Simulation summary

According to DFT (r2SCAN), Hf3RuAl3Ge2 [P-62m] has a magnetisation of 0.023 T and a spin polarisation at Fermi level of 7 %.
According to DFT (r2SCAN), Ba5Ca3 [P4/mmm] has a magnetisation of 0.008 T and a spin polarisation at Fermi level of 4 %.